Calculated properties

| crystal | symmetry | system | functional | remark | result |
|---|---|---|---|---|---|
| bare (010) face of beta-Ga2O3 | - | surface O atom (bonded to H and 2 Ga; level with the adsorbate-free surface's top heavy atom) beside the adsorbed product of the step NH3 → NH2* + H* (NH3 dissociates at a bond to H), surface coverage 0.73 nm⁻² | r2SCAN on r2SCAN+rVV10 geometries | the surface is metastable, as it has a lower form; the product may have lower forms | ground-state partial charge on O from Bader analysis -1.28 e; Bader charge of O with the core hole (hole charge included) -0.81 e |
| bare 4H-SiC(11-20) | - | O atom (in CH3O; bonded to C, and to Si of the surface) of reacted MeOH (split into CH3O (on Si) and H (on C)), surface coverage 0.93 nm⁻² | r2SCAN on r2SCAN+rVV10 geometries | other products may be lower | ground-state partial charge on O from Bader analysis -1.40 e; Bader charge of O with the core hole (hole charge included) -0.80 e; extra electrons in the adsorbate's Bader volumes with the core hole relative to the ground state (overestimate of charge transfer) 0.20 |
| bare rutile SnO2(110) | - | surface O atom (bonded to H and 2 Sn; level with the adsorbate-free surface's top heavy atom) beside reacted hexafluoroacetylacetone (enol) (split into C5HF6O2 (on Sn) and H (on O)), coverage 0.78 per nm² | r2SCAN on r2SCAN+rVV10 geometries | other products may be lower | ground-state partial charge on O from Bader analysis -1.27 e; Bader charge of O with the core hole (hole charge included) -0.84 e |
| monoclinic HfO2 | P21/c | Y on Hf's site next to a vacancy of O, charge -1, on the O site with 3 Hf at 2.04 to 2.14 Å | DFT-r2SCAN | the vacancy's electrons may be shared out unevenly | net atomic charge from Bader analysis for one O atom 4.0 Å from the center of the defect -1.36 e |
| rutile titania | - | Pt substitutional on Ti (PtTi), defect charge of -2 | DFT-r2SCAN | the ground state's spin is unsure | average Bader charge of 4 O atoms 2.0 Å from the defect center -1.06 e; average Bader charge of 2 O atoms 2.1 Å from the defect center -1.06 e; average Bader charge of 2 Ti atoms 3.0 Å from the defect center 2.32 e; average Bader charge of 4 O atoms 3.5 Å from the defect center -1.18 e; average Bader charge of 4 Ti atoms 3.6 Å from the defect center 2.27 e |
| cubic yttrium(III) oxide | - | complex of a Hf substitutional on Y and a Zr substitutional on Y (HfY–ZrY), charge state 0, at the Y site coordinated by 6 O at 2.25–2.33 Å | DFT-r2SCAN | - | net atomic charge from Bader analysis for one O atom 1.3 Å from the center of the defect -1.40 e; net atomic charge from Bader analysis for one O atom 2.6 Å from the center of the defect -1.44 e; average Bader charge of 2 O atoms 2.7 Å from the defect center -1.44 e; average Bader charge of 2 O atoms 2.8 Å from the defect center -1.45 e; net atomic charge from Bader analysis for one Y atom 2.9 Å from the center of the defect 2.21 e; average Bader charge of 2 O atoms 3.1 Å from the defect center -1.46 e |
| fluorinated ZnO(10-10) (wurtzite) with F at 11.9 per nm² | - | surface O atom (bonded to 4 Zn; 1.7 Å below the adsorbate-free surface's top heavy atom) beside reacted B2H6 (rearranged), surface coverage 0.75 nm⁻² | r2SCAN on r2SCAN+rVV10 geometries | the surface is metastable, as it has a lower form; other products may be lower | ground-state partial charge on O from Bader analysis -1.24 e; Bader charge of O with the core hole (hole charge included) -0.78 e |
| zinc-blende GaP | F-43m | Mg on Ga's site next to O on P's site, charge 0, atom: O with 1 Mg at 2.10 Å and 3 Ga at 2.13 to 2.14 Å, part of the defect | DFT-r2SCAN | - | ground-state q_Bader(O) -1.29 e |
| ordered Hf0.5Zr0.5O2 | Pc | complex of an Y substitutional on Hf and a H interstitial defect (Y_Hf–H_i), polar orthorhombic phase, alternating Hf/Zr (001) layers, charge state 0 | DFT-r2SCAN | - | net atomic charge from Bader analysis for one O atom 1.1 Å from the center of the defect -1.36 e; net atomic charge from Bader analysis for one O atom 2.0 Å from the center of the defect -1.36 e; net atomic charge from Bader analysis for one O atom 2.2 Å from the center of the defect -1.35 e; net atomic charge from Bader analysis for one O atom 2.4 Å from the center of the defect -1.32 e; net atomic charge from Bader analysis for one Zr atom 2.7 Å from the center of the defect 2.65 e; net atomic charge from Bader analysis for one O atom 2.8 Å from the center of the defect -1.34 e |
| low-cristobalite SiO2 (101) facet terminated by single silanols at 4.9/nm² | - | O atom (in C6H18N3O3Zr; bonded to O and C; accepting an H bond from O) of the adsorbed product of the step O-Zr(NMe2)3* + O3 → O-Zr(NMe2)2(NMeCH2-OOOH)* (earlier: Zr(NMe2)4 binds at O-H and loses NMe2 as HNMe2), surface coverage 0.61 nm⁻² | r2SCAN on r2SCAN+rVV10 geometries | the product may have lower forms | ground-state partial charge on O from Bader analysis -0.58 e |
| HfSiO4 | I41/amd | F on O's site next to a vacancy of O, charge +3 | DFT-r2SCAN | - | Bader charge on a single O atom at 3.2 Å from the defect centre, the higher of 2 distinct values there -1.47 e; average Bader charge of 2 O atoms 3.3 Å from the defect center -1.48 e; net atomic charge from Bader analysis for one O atom 3.5 Å from the center of the defect -1.47 e; average Bader charge of 2 Si atoms 3.6 Å from the defect center 3.19 e; net atomic charge from Bader analysis for one Hf atom 3.6 Å from the center of the defect 2.76 e; net atomic charge from Bader analysis for one Hf atom 3.8 Å from the center of the defect 2.71 e |
| monoclinic zirconium oxide | P2_1/c | complex of a Sc substitutional on Zr and a Si substitutional on Zr (ScZr–SiZr), defect charge of -1 | DFT-r2SCAN | - | Bader charge on a single O atom at 2.9 Å from the defect centre, the higher of 2 distinct values there -1.36 e; net atomic charge from Bader analysis for one O atom 3.0 Å from the center of the defect -1.35 e; net atomic charge from Bader analysis for one O atom 3.2 Å from the center of the defect -1.30 e; net atomic charge from Bader analysis for one Zr atom 3.2 Å from the center of the defect 2.65 e; net atomic charge from Bader analysis for one O atom 3.6 Å from the center of the defect -1.36 e; net atomic charge from Bader analysis for one Zr atom 3.8 Å from the center of the defect 2.64 e |
| orthorhombic Hf0.5Zr0.5O2 between TiN(111) electrodes with 5.6 more O per nm² | - | O atom (bonded to 2 Ti at 2.02 Å and 2 Zr at 2.08 to 2.80 Å; 2.3 Å from the defect's centre; 1.4 Å outside the electrode's outer plane that the polarization points away from) at interstitial F (2.1 Å into the orthorhombic Hf0.5Zr0.5O2 from the electrode's outer plane that the polarization points away from) in a stack | DFT-r2SCAN | one small model of the interface; the oxide has a head-to-head domain wall | Bader partial charge q of oxygen (ground state) -1.32 e |
| adsorbate-free Cu (111) facet | - | O atom (bonded to C and Sn, and to 2 Cu of the surface) of intact adsorbed Sn(OMe)4, surface coverage 1.14 nm⁻² | r2SCAN on r2SCAN+rVV10 geometries | partly dissociated, with a bond stretched by over 18% | ground-state partial charge on O from Bader analysis -1.17 e; Bader charge of O with the core hole (hole charge included) -0.75 e; extra electrons in the adsorbate's Bader volumes with the core hole relative to the ground state (overestimate of charge transfer) 0.58 |
| fully oxygen-covered TiN(111), with the O adatoms extending the N sublattice and a third of them carrying H | - | O atom (in a molecule with no bond to the surface; bonded to H and C; accepting an H bond from O, donating an H bond to O) of intact adsorbed MeOH, surface coverage 1.08 nm⁻² | r2SCAN on r2SCAN+rVV10 geometries | an idealized termination | ground-state partial charge on O from Bader analysis -1.22 e |
| hydroxylated hexagonal La2O3(0001) surface at a coverage of 10.0 OH nm⁻² | - | surface O atom (bonded to 2 La, and to Zr of the adsorbate; 0.3 Å below the adsorbate-free surface's top heavy atom) beside the adsorbed product of the step O-H* + Zr(NMe2)4 → O-Zr(NMe2)3* + HNMe2, surface coverage 0.83 nm⁻² | r2SCAN on r2SCAN+rVV10 geometries | one of several forms of this termination; the surface is metastable, as it has a lower form; the product may have lower forms | ground-state partial charge on O from Bader analysis -1.31 e |